α-quartz silica, C-K pair (C_O–K_i), overall spin moment 2 μB when the defect charge is +1, 1 μB when it is 0, metastable arrangement when it is 0 by r²SCAN (remark: the carrier changes its orbital on the way; from an extrapolated curve; such barriers missed their lab check, and real ones can be far lower) -> classical electron-capture energy barrier from the crossing of the configuration-coordinate curves, initial charge +1 0.95 eV
2H-molybdenum diselenide in P6_3/mmc, hexagonal, Te dopant on a Se site (TeSe) by r²SCAN+rVV10 -> QTAIM charge of the Te atom with the defect in the 0 charge state -0.18 e
amorphous InGaZnO4, In atom (neighbours O at 2.05, 2.12, 2.23 and 2.29 Å; nearest metal Zn at 3.17 Å; 3.93 Å from the defect) at an O vacancy holding one H (charge 0; as H on metal; the missing O was bonded to 3 In; nearest metals In at 2.0 Å, In at 2.2 Å, In at 2.3 Å, Zn at 3.1 Å and In at 3.1 Å) by r²SCAN (remark: not checked against measurements; a learned potential made the glass; the structure isn't a minimum in HSE06; it may ionize in a larger cell; this method's Ga and In couplings were 30 to 70% too small in two measured radicals; the isotropic part lacks core polarization; this form is never the stable one in HSE06) -> isotropic part of the ¹¹⁵In hyperfine tensor 836 MHz, ¹¹⁵In hyperfine coupling tensor principal component (smallest in magnitude) 808 MHz, intermediate-magnitude principal value of the ¹¹⁵In hyperfine tensor 813 MHz, A_max(¹¹⁵In) (hyperfine principal value of largest magnitude) 886 MHz
monoclinic gallium oxide, vacancy-vacancy pair (VO–VO), charge +1, spin 1/2, on the O site with 3 Ga at a mean 1.91 Å and the O site with 3 Ga at a mean 1.87 Å, about C1 symmetry, nucleus: Ga with 5 O at 1.90 to 2.03 Å, 3.42 Å from the atom with the most spin by HSE06 (remark: this charge is never the stable one; the isotropic part lacks core polarization) -> gallium-69 contact hyperfine constant 46.2 MHz, dipolar hyperfine coupling T(⁶⁹Ga) (A∥ = A_iso + 2T) 4.83 MHz
monoclinic hafnium oxide in P2_1/c, monoclinic, Os dopant on a Hf site (OsHf), charge -3, spin 1/2, about C1 symmetry, nucleus: Hf with 7 O at 2.05 to 2.21 Å, 3.52 Å from the atom with the most spin, mean of 2 alike by HSE06 (remark: hardly checked against measurements for such a metal; this charge is never the stable one; the isotropic part lacks core polarization) -> smallest-magnitude principal value of the ¹⁷⁷Hf hyperfine tensor 8.39 MHz, intermediate-magnitude principal value of the ¹⁷⁷Hf hyperfine tensor 8.69 MHz, ¹⁷⁷Hf A-tensor eigenvalue of largest magnitude 10.3 MHz
regular near-interface Hf-O bond for (100)-oriented orthorhombic HfO2 on amorphous SiO2, 0.6 Å into the orthorhombic HfO2 from interface 1, total charge 0, reaction: Hf-O + H2O → Hf-OH + H-O by RPBE (remark: one path at one site in one model; a route with other bond changes is lower; not checked against measurements) -> apparent reaction barrier measured from the isolated neutral site and gaseous H2O 1.14 eV
clean Ge(001)-(2×1) apart from the reaction site, reaction Si2H5* → SiH2* + SiH3* (decomposition of an adsorbed fragment; the group's SiH3 moves to a surface Ge atom that is three or more bonds from its site, and its Si atom bonds to a surface Ge atom that is two bonds from its site) at the two atoms of one dimer (Ge-Si2H5 and Ge-H), periodic surface cell, 2.56 nm² by HSE06-D3(BJ)//r²SCAN+rVV10 (remark: not checked against measurements; the reference surface relaxed to a lower form) -> reaction energy to the product at the most stable site found -0.30 eV
bare GaN(10-10), one impact of a neutral 15 eV Ar atom, incident along the normal, aimed at a point 0.1 Å from the middle of the widest gap between the top atoms, on a line that passes 1.64 Å from N at the top and 1.73 Å from Ga 0.3 Å below the top, slab at 0 K, depths below the host's highest atom, negative above it by r²SCAN molecular dynamics (remark: one trajectory, not a mean) -> projectile kinetic energy E_k at time 64.4 fs 0.79 eV, projectile kinetic energy E_k at time 84 fs 3.30 eV, projectile kinetic energy E_k at time 98.1 fs 4.08 eV, projectile kinetic energy E_k at time 112.1 fs 4.23 eV, projectile kinetic energy E_k at time 126.1 fs 4.25 eV